First-principles data

the reaction ZnF2* → ZnF* + F* on Ru(0001)
functional: harmonic transition-state theory on optB88-vdW//rev-vdW-DF2
remark: the same calculation in rev-vdW-DF2 missed its lab check on barriers; no saddle was found on the path
log10 of the forward rate constant in s⁻¹ (200 °C): 11.6
log10 of the forward rate constant in s⁻¹ (300 °C): 12.1
log10 of the forward rate constant in s⁻¹ (400 °C): 12.5
log10 of the backward rate constant in s⁻¹ (300 °C, per site at unit coverages): 11.0
log10 of the reaction probability per collision from the gas (300 °C): 0.0

reaction IrO(EtCp)* → IrO* + (EtCp)* on Ir(111)
functional: harmonic transition-state theory on optB88-vdW//rev-vdW-DF2
remark: the same calculation in rev-vdW-DF2 missed its lab check on barriers; a much lower path may exist; DFT didn't follow the whole path
log10 of the forward rate constant in s⁻¹ (200 °C): 1.3
log10 of the forward rate constant in s⁻¹ (300 °C): 3.3
log10 of the forward rate constant in s⁻¹ (400 °C): 4.7
log10 of the backward rate constant in s⁻¹ (300 °C, per site at unit coverages): -2.0

the reaction cyclo[CH2CHCHCHCHCH]* → C6H6* + H* on Ru/Si-terminated CsCl-type RuSi(110)
functional: harmonic transition-state theory on r²SCAN+rVV10//rev-vdW-DF2
remark: the same calculation in rev-vdW-DF2 missed its lab check on barriers
log10 of the forward rate constant in s⁻¹ (200 °C): 6.5
log10 of the forward rate constant in s⁻¹ (300 °C): 7.8
log10 of the forward rate constant in s⁻¹ (400 °C): 8.8
log10 of the backward rate constant in s⁻¹ (300 °C, per site at unit coverages): 5.4

*CH2C(CH)CH2 + *O → *CH2C(C)CH2 + *OH on Mo(111)
functional: harmonic transition-state theory on RPBE//rev-vdW-DF2
log10 of the forward rate constant in s⁻¹ (200 °C, per site at unit coverages): 6.0
log10 of the forward rate constant in s⁻¹ (300 °C, per site at unit coverages): 7.2
log10 of the forward rate constant in s⁻¹ (400 °C, per site at unit coverages): 8.1
log10 of the backward rate constant in s⁻¹ (300 °C, per site at unit coverages): 6.9

dissociation of adsorbed SiFN(CH3)2 into SiN(CH3)2* and F* on Si-terminated CoSi2(111)
functional: harmonic transition-state theory on optB88-vdW//rev-vdW-DF2
remark: the same calculation in rev-vdW-DF2 missed its lab check on barriers
log10 of the forward rate constant in s⁻¹ (200 °C): 5.2
log10 of the forward rate constant in s⁻¹ (300 °C): 6.7
log10 of the forward rate constant in s⁻¹ (400 °C): 7.8
log10 of the backward rate constant in s⁻¹ (300 °C, per site at unit coverages): 9.7

the reaction RuCl(CO)* → Ru(CO)* + Cl* on Al-terminated RuAl(100)
functional: harmonic transition-state theory on RPBE//rev-vdW-DF2
log10 of the forward rate constant in s⁻¹ (200 °C): 10.0
log10 of the forward rate constant in s⁻¹ (300 °C): 10.5
log10 of the forward rate constant in s⁻¹ (400 °C): 10.9
log10 of the backward rate constant in s⁻¹ (300 °C, per site at unit coverages): 7.3

reaction Rh(acac)(CO)2* + O* → Rh(acac)(CO)* + CO2* on Rh(211), acac: acetylacetonate
functional: harmonic transition-state theory on rev-vdW-DF2
remark: this method missed its lab check on barriers; the path may rise further; only an estimate, as no saddle converged
log10 of the forward rate constant in s⁻¹ (200 °C, per site at unit coverages): -8.3
log10 of the forward rate constant in s⁻¹ (300 °C, per site at unit coverages): -4.7
log10 of the forward rate constant in s⁻¹ (400 °C, per site at unit coverages): -2.2
log10 of the backward rate constant in s⁻¹ (300 °C, per site at unit coverages): -0.8

the reaction MoO(NH2)* → Mo(NH2)* + O* on Mo/N-terminated β-Mo2N(001)
functional: harmonic transition-state theory on rev-vdW-DF2
remark: this method missed its lab check on barriers
log10 of the forward rate constant in s⁻¹ (200 °C): -6.1
log10 of the forward rate constant in s⁻¹ (300 °C): -2.7
log10 of the forward rate constant in s⁻¹ (400 °C): -0.3
log10 of the backward rate constant in s⁻¹ (300 °C, per site at unit coverages): 10.2

elementary step MoI* → Mo* + I* over the silicon-terminated (10-11) facet of hexagonal MoSi2
functional: harmonic transition-state theory on RPBE//rev-vdW-DF2
remark: the surface itself rearranges; the saddle is mainly another motion than the bond's breaking
log10 of the forward rate constant in s⁻¹ (200 °C): 0.1
log10 of the forward rate constant in s⁻¹ (300 °C): 2.3
log10 of the forward rate constant in s⁻¹ (400 °C): 3.8
log10 of the backward rate constant in s⁻¹ (300 °C, per site at unit coverages): 10.1

dissociation of adsorbed Ti(NH)F4 into adsorbed Ti(NH)F3 and F on the N/Ti-terminated TiN(100) surface
functional: harmonic transition-state theory on optB88-vdW//rev-vdW-DF2
remark: the same calculation in rev-vdW-DF2 missed its lab check on barriers
log10 of the forward rate constant in s⁻¹ (200 °C): 0.1
log10 of the forward rate constant in s⁻¹ (300 °C): 2.4
log10 of the forward rate constant in s⁻¹ (400 °C): 3.9
log10 of the backward rate constant in s⁻¹ (300 °C, per site at unit coverages): 2.4

the reaction SiH2F* → SiHF* + H* on Si/Ti-terminated Ti5Si3(0001)
functional: harmonic transition-state theory on RPBE//rev-vdW-DF2
remark: the program warned about an electronic state
log10 of the forward rate constant in s⁻¹ (200 °C): 5.4
log10 of the forward rate constant in s⁻¹ (300 °C): 6.7
log10 of the forward rate constant in s⁻¹ (400 °C): 7.7

*AlClI2 → *AlClI + *I on theta-CuAl2(001) (Al-terminated)
functional: harmonic transition-state theory on optB88-vdW//rev-vdW-DF2
remark: the same calculation in rev-vdW-DF2 missed its lab check on barriers
log10 of the forward rate constant in s⁻¹ (200 °C): 10.7
log10 of the forward rate constant in s⁻¹ (300 °C): 11.1
log10 of the forward rate constant in s⁻¹ (400 °C): 11.4
log10 of the backward rate constant in s⁻¹ (300 °C, per site at unit coverages): 11.2
log10 of the reaction probability per collision from the gas (300 °C): 0.0